Q: What does DFT (LDA) give for a (100)-oriented surface of Pd3AuIn (Cmcm, no. 63) (9.2 Å film) (remark: doubtful: it includes the strain energy of another functional's geometry)?
A: The γ_surf is 1.6 J/m².

Q: What does SevenNet-l3i5 (machine-learned potential) give for the (10-10) surface of Nb4W3Mo2 (P-3m1) (11.7 Å film)?
A: The γ_surf is 3.1 J/m².

Task: estimate the PET-OMat-S (machine-learned potential) result for a (11-20)-oriented surface of Cd2HgSSe2 (P3m1, no. 156) (4.3 Å film).
Answer: γ_surf 0.2 J/m²

Task: estimate the hybrid DFT (HSE06) result for a (110)-oriented surface of Fe4CoPt2Ni (P4mm, no. 99) (7.5 Å film) (remark: doubtful: it includes the strain energy of another functional's geometry).
Answer: γ_surf 2.1 J/m²

Q: What does PET-MAD-S 1.6 (machine-learned potential) give for a (001)-oriented surface of AuBiAs (P213, no. 198) (13.1 Å film)?
A: The γ_surf is 0.5 J/m².

Q: What does DFT (r2SCAN) give for the (10-10) surface of InSbTe2 (R-3m) (3.8 Å film)?
A: The γ_surf is 0.3 J/m².

Q: What does DFT (LDA) give for a (010)-oriented surface of Cu2CdSiS3Se (Cm, no. 8) (3.9 Å film) (remark: doubtful: it includes the strain energy of another functional's geometry)?
A: The γ_surf is 0.7 J/m².

Task: estimate the TM result for the (100) surface of Ca3Rh (Pnma) (7.6 Å film) (remark: doubtful: it includes the strain energy of another functional's geometry).
Answer: γ_surf 0.7 J/m²

Q: What does DFT (LDA) give for a (100)-oriented surface of YInGaN3 (P21, no. 4) (10.6 Å film) (remark: doubtful: it includes the strain energy of another functional's geometry)?
A: The γ_surf is 1.7 J/m².

Q: What does DFT (r2SCAN) give for a (100)-oriented surface of Rb2GeClBr3 (Immm, no. 71) (7.8 Å film)?
A: The γ_surf is 0.2 J/m².

Q: What does HISS give for a (10-10)-oriented surface of hexagonal zirconium monoxide (16.7 Å film) (remark: doubtful: it includes the strain energy of another functional's geometry)?
A: The γ_surf is 2.7 J/m².

Q: What does MEAM (force field) give for the (11-20) surface of MnFe3Co3 (R3m) (4.9 Å film)?
A: The γ_surf is 2.1 J/m².

Task: estimate the DFT (PBEsol) result for a (11-20)-oriented surface of BaRhZn2 (R3m, no. 160) (8.7 Å film).
Answer: γ_surf 0.9 J/m²

Q: What does DFT (PBEsol) give for a (11-20)-oriented surface of CoPd (P-6m2, no. 187) (5.3 Å film)?
A: The γ_surf is 2.1 J/m².

Task: estimate the DFT (PBEsol) result for a (110)-oriented surface of AuCu2 (I4/mmm, no. 139) (10.8 Å film).
Answer: γ_surf 1.3 J/m²

Task: estimate the DFT (LDA) result for a (001)-oriented surface of Pd3AsSe (C2/m, no. 12) (12.8 Å film) (remark: doubtful: it includes the strain energy of another functional's geometry).
Answer: γ_surf 0.7 J/m²